DFT results

With r²SCAN on r²SCAN+rVV10 geometries, we obtain for a surface O atom (bonded to 2 Al, and to Ru of the adsorbate; accepting an H bond from O; 0.1 Å below the adsorbate-free surface's top heavy atom) beside the adsorbed product of the step O-H* + RuCp2 → O-Ru(C5H5)* + CpH on hydroxylated α-Al$_{2}$O$_{3}$(0001) termination with 15.3 μ-OH/nm² (areal coverage of 0.73 per square nanometer) (remark: the product may have lower forms) an O Bader charge (ground state) of -1.46 e and a QTAIM charge of O in the presence of the core hole, including the hole's charge of -0.87 e. Calculations on gaseous C2F5I (name: pentafluoroiodoethane) with ωB97X-D3(BJ) yield a shortest C–F bond of 1.332 Å, a longest bonded C–F distance of 1.342 Å, a C–C distance of 1.552 Å and a length of the C–I bond of 2.128 Å. Calculations on intact adsorbed WOF4 on α-cristobalite SiO$_{2}$(101) surface with 4.9 single silanol groups per nm² (areal coverage of 0.61 per square nanometer) with r²SCAN on r²SCAN+rVV10 geometries yield a ΔE$_{vac}$ relative to the adsorbate-free surface of 0.27 eV. Calculations on Co/Ru(0001) surface alloy with 0.25 ML Co in the top layer with GGA-PBEsol (remark: the added element's arrangement is assumed) yield an E$_{d}$ − E$_{F}$ (outermost-layer Co atoms) of -1.23 eV and an E$_{d}$ − E$_{F}$ (outermost-layer Ru atoms) of -1.48 eV. With rev-vdW-DF2 with HSE06 band edges, we obtain for Zr at the B position in cubic BAs (F$\bar{4}$3m) (each chemical potential set to the energy per atom of the pure element) (remark: not checked against measurements) a defect formation energy with E$_{F}$ halfway between the VBM and CBM of 3.72 eV and a defect charge state q (E$_{F}$ at midgap) of 1 e. Calculations on YNiGe (Pnma) (r2SCAN-relaxed structure, b < a < c) with LAK + Boltzmann transport with a constant mean free path (remark: not checked against measurements) yield a relative resistivity change in a transverse magnetic field (orbital effect, averaged over three axes, B times mean free path of 100 T nm) of 2.2 %, a relative resistivity change in a transverse magnetic field (orbital effect, averaged over three axes, B times mean free path of 1000 T nm) of 46 %, an orbital magnetoresistance with field parallel to current (average of three axes, B times mean free path = 100 T nm) of 1.3 % and an orbital magnetoresistance with field parallel to current (average of three axes, B times mean free path = 1000 T nm) of 22 %. Calculations on a defect pair of C at the Si position and C at the N position in β-Si$_{3}$N$_{4}$ (defect charge -1, Cs point symmetry) with r2SCAN meta-GGA (remark: further local modes may be missing) yield a C–C bond length at the defect of 1.371 Å and a total spin magnetic moment of 0 Bohr magnetons. With ωB97M-V//ωB97X-D3(BJ), we obtain for gaseous Zn(allyl)⁺ (cation of: (allyl)zinc) a ground-state multiplicity of 1.